[r²SCAN+U] Cd1 F9 K3 Ni2 in P3̄m1: ⟨μ_spin(Ni)⟩ including induced moments = 2 Bohr magnetons
[r²SCAN+U] MnGe2F6 in C2/c: ⟨μ_spin(Mn)⟩ including induced moments = 5 Bohr magnetons
[DFT (r2SCAN)] Al2 Mg1 O6 Sn1 in R3: volume = 9.7 Å³ per atom
[r²SCAN+rVV10] S2 Se2 V1 Y1 in P1̄: elastic constant C44 = 8.3 GPa, elastic constant C55 = 6.1 GPa, elastic constant C66 = 11.2 GPa, elastic constant C14 = 1.4 GPa, elastic constant C15 = -3.8 GPa, elastic constant C16 = -6.7 GPa
[hybrid DFT (HSE06)] I2 Y1 in R3m: theoretical smallest valence-to-conduction band separation at the same k-point = 0.94 eV, theoretical fundamental gap including spin–orbit effects = 0.91 eV
[r²SCAN+U] BaCu2(AsO4)2 in P-1: convex hull distance ΔE_hull = 26 meV atom⁻¹, density ρ = 4.68 g/cm3
[DFT (r2SCAN)] B4 Ir5 Y2 in Fmmm: ρ × λ (worst axis) = 30.4 ×10⁻¹⁶ Ω m²
[DFT (r2SCAN)] Ga3 Ni2 Sc1 in P6/mmm: reflectivity for light of wavelength 450 nm = 45 %, reflectivity for light of wavelength 550 nm = 47 %, reflectivity for light of wavelength 633 nm = 47 %, reflectivity for light of wavelength 650 nm = 46 %